According to AM05, WAlS4 [Cmmm] has a computed band gap of 0.00 eV.
According to PBEsol+D3, Te [P3121, No. 152] (-0.5% uniaxial strain along [0001]) (remark: doubtful: it relaxed to a cell whose proportions differ from the given one's by over 8%) has a min. optical phonon freq. at Γ (imag. as negative) of 82.99 cm⁻¹.
At the PET-OMAD-S (machine-learned potential) level, Na2ZnSiSe4 [I-4, No. 82] (remark: without LO-TO splitting) shows a highest phonon wavenumber at q = 0 (without LO–TO splitting) of 414 cm⁻¹.
According to PBEsol, RuCu4 [I4/mmm, No. 139] has a mean atomic volume of 11.8 Å^3/atom.